DFT-r2SCAN gives La3Pd12Sn [#123] a states at the Fermi level per eV per atom of its element (La 5d) of 0.28, a states at the Fermi level per eV per atom of its element (La 4f) of 0.024, a states at the Fermi level per eV per atom of its element (Pd 4d) of 0.080, a states at the Fermi level per eV per atom of its element (Sn 5s) of 0.026 and a states at the Fermi level per eV per atom of its element (Sn 5p) of 0.33. DFT-r2SCAN predicts that RhAu2Zn5 [I4/mmm] has a states at the Fermi level per eV per atom of its element (Rh 4d) of 0.44, a states at the Fermi level per eV per atom of its element (Au 5d) of 0.062 and a states at the Fermi level per eV per atom of its element (Zn 3d) of 0.005. DFT-r2SCAN gives beta-NiZn [Pm-3m] a states at the Fermi level per eV per atom of its element (Ni 3d) of 0.48 and a states at the Fermi level per eV per atom of its element (Zn 3d) of 0.009. DFT-r2SCAN predicts that RhIr [C2/m] has a states at the Fermi level per eV per atom of its element (Rh 4d) of 1.00 and a states at the Fermi level per eV per atom of its element (Ir 5d) of 0.78. DFT-r2SCAN predicts that Ta3Cr [P4/mmm] has a states at the Fermi level per eV per atom of its element (Ta 5d) of 0.82 and a states at the Fermi level per eV per atom of its element (Cr 3d) of 1.09. DFT-r2SCAN predicts that CuAgZn [#44] has a states at the Fermi level per eV per atom of its element (Cu 3d) of 0.075, a states at the Fermi level per eV per atom of its element (Ag 4d) of 0.040 and a states at the Fermi level per eV per atom of its element (Zn 3d) of 0.006. DFT-r2SCAN predicts that Zr2Fe3Ge [#194] has a states at the Fermi level per eV per atom of its element (Zr 4d) of 0.49, a states at the Fermi level per eV per atom of its element (Fe 3d) of 0.40, a states at the Fermi level per eV per atom of its element (Ge 4s) of 0.017 and a states at the Fermi level per eV per atom of its element (Ge 4p) of 0.18. DFT-r2SCAN predicts that Sc4Ir2Ga [R-3m] has a states at the Fermi level per eV per atom of its element (Sc 3d) of 0.54, a states at the Fermi level per eV per atom of its element (Ir 5d) of 0.14, a states at the Fermi level per eV per atom of its element (Ga 4s) of 0.056 and a states at the Fermi level per eV per atom of its element (Ga 4p) of 0.36.